- Ba8Bi5Br (space group I-4, #82): r2SCAN+rVV10 V/N 42.0 Å³ per atom
- Sc5Zr5Sb6 (space group Amm2, #38): DFT-r2SCAN DOS at the Fermi level (SOC included) 0.50 per eV per atom